DFT results

Zr₂PdSe₂S₄ (C2/m, #12)
functional: r2SCAN+rVV10
volume: 21.7 Å³/atom

In₃Ti₂Li (P4/mmm, #123)
functional: linear response in PBEsol
electron-phonon coupling λ: 0.29

PtRb₂Cl₆ (Fm3̄m, #225)
functional: r2SCAN+rVV10
density: 4.06 g/cm³
energy above competing phases: -184 meV/atom
cohesive energy: 3.29 eV/atom
experiment: density 3.94 g/cm³ (cubic, 291 K)

ScTaO4 (C2/m)
functional: HSE
calculated least direct gap: 5.83 eV

Al₂Sr₃Ge₂ (Immm, #71)
functional: r²SCAN
Fermi velocity: 4.63 10⁵ m/s

Ag2ScInF12 (P-1)
functional: r²SCAN
calculated band gap: 1.16 eV

PdOsAs2Se2 (P21)
functional: r2SCAN, of the electrons alone, at long wavelengths
refractive index: 5.230
birefringence: 0.362

Al₂ZnTa (I4/mmm, #139)
functional: r²SCAN
formation energy: -0.22 eV/atom

Ga₂CuMg (Cmcm, #63)
functional: r²SCAN
share of sunlight that a flat surface absorbs: 31 %
plasmonic quality −ε1/ε2 at 300 nm: 1.40
reflectance at 300 nm: 72 %
transmittance of daylight through a film 10 nm thick: 11 %
contrast of the reflectance between polarisations at 300 nm: 6 points
ratio of the second-greatest to the greatest of the three principal plasma energies: 0.85

CsBaIrH6 (F-43m)
functional: at 0 K, r2SCAN
largest clamped Pockels coefficient r: 8.31 pm/V
largest clamped n³r over the permittivity along the field: 5.47 pm/V
clamped n³r in the best direction: 51.4 pm/V

La3Si2As2 (R-3m)
functional: r2SCAN+rVV10
volume: 25.9 Å³/atom

TaZrCaN₃ (P3m1, #156)
functional: the learned potential PET-MAD, at its own relaxed structure and not DFT's
volume in a learned potential, at its own relaxed structure: 12.16 Å³ per atom
formation energy in a learned potential, at its own relaxed structures: -1.582 eV per atom
energy above rivals in a learned potential, at its own relaxed structures: 33 meV per atom

Ac₂YLaSb₂ (P4̄m2, #115)
functional: r²SCAN
resistivity at 300 K: 136.0 μΩ cm

NaMgSb (P4/nmm)
functional: HSE
calculated least direct gap: 1.69 eV

ThAgTl (P63mc)
functional: GGA-PBEsol
magnetic moment: 0.00 μB/atom

GaBaSi (P6/mmm, #191)
functional: r²SCAN
formation energy: -0.48 eV/atom

Ti₄KS₈ (I4/m, #87)
functional: r2SCAN+rVV10
magnetic moment: 0.00 μB/atom

InTeI (P3m1, #156)
functional: an optimally tuned hybrid (PBE-based, with a spin-orbit correction)
calculated excess of the least direct gap over the band gap, by the optimally tuned hybrid: 0.00 eV

AlB2-type CaB₂
functional: r²SCAN
formation energy: -0.21 eV/atom

Hg₂Mg₂Li (P4/mbm, #127)
functional: r²SCAN
magnetic moment: 0.00 μB/atom

K₃P₅N₆F₁₀ (R3̄, #148)
functional: r²SCAN
magnetic moment: 0.00 μB/atom

K2Be2TeS4 (C2/m)
functional: r²SCAN
volume: 23.8 Å³/atom

WKRbO₄ (C2/m, #12)
functional: r²SCAN
calculated band gap: 5.24 eV

SnLa (P4/mmm, #123)
functional: GGA-PBE
volume: 30.7 Å³/atom